Calculated properties

Mg$_5$LaAg$_4$(101) surface in P4/mmm, 9.7 Å film
functional: r2SCAN+D3(BJ)+SOC
remark: doubtful: it includes the strain energy of another functional's geometry
surface energy: 1.23 J/m²

ScPdP(001) surface in Pnma, 11.2 Å film
functional: HISS
remark: doubtful: it includes the strain energy of another functional's geometry
surface energy: 1.94 J/m²

LaPd$_2$Ga(11$\bar{2}$0) surface in R$\bar{3}$m, 4.4 Å film
functional: r2SCAN+SOC
surface energy: 1.13 J/m²

Sc$_4$ZrRh$_5$(110) surface in P4/mmm, 6.8 Å film
functional: PBEsol
surface energy: 1.81 J/m²

MgY$_2$(001) surface in Cmcm, 13.5 Å film
functional: PET-OMAD-S (machine-learned potential)
surface energy: 0.86 J/m²

θ-Al2O3 in C2/m, (100) surface, 17.2 Å film
functional: r2SCAN
surface energy: 0.81 J/m²
observed: Al2O3 (phase not stated): mean surface energy = 0.905 J/m² (polycrystal)

RhCoCuAl$_3$(010) surface in Amm2, 6.2 Å film
functional: PET-OMat-S (machine-learned potential)
surface energy: 1.40 J/m²

Zr$_5$FePt$_2$(100) surface in Pbam, 7.2 Å film
functional: LDA
remark: doubtful: it includes the strain energy of another functional's geometry
surface energy: 1.83 J/m²

PdAu12In6 in R-3, (0001) surface, 8.0 Å film
functional: HSE06
remark: doubtful: it includes the strain energy of another functional's geometry
surface energy: 0.53 J/m²

FeCo$_3$Pd$_3$(010) surface in Imm2, 3.5 Å film
functional: r2SCAN
surface energy: 1.99 J/m²

CaPtP(11$\bar{2}$0) surface in P6$_3$/mmc, 4.0 Å film
functional: SevenNet-l3i5 (machine-learned potential)
surface energy: 0.89 J/m²

Sc$_3$Pd$_2$Al$_3$Si(10$\bar{1}$0) surface in P$\bar{6}$2m, 18.4 Å film
functional: OFR2
remark: doubtful: it includes the strain energy of another functional's geometry
surface energy: 1.60 J/m²